Computed values

Nb substituting for one Si atom at a depth of 0.6 Å in Si-terminated C54 TiSi2(111) (axes a < b < c) was studied in RPBE on rescaled rev-vdW-DF2 geometries (remark: the same calculation in rev-vdW-DF2 missed its lab check on pure metals; the clean surface is partly reconstructed), where its ΔE_sub (Nb from Nb(s), Si to Si(s)) equals 1.84 eV and its E_seg (vs. equivalent site 4.4 Å deep, negative when this site is preferred) equals 0.43 eV.
Within rev-vdW-DF2, Ge in place of one Al atom in the top plane of the Al-terminated RuAl(100) surface (remark: this method missed its lab check on pure metals) is found to have a ΔE_sub (Ge from Ge(s), Al to Al(s)) of 0.56 eV and an E_seg (vs. equivalent site 5.8 Å deep, negative when this site is preferred) of 0.05 eV.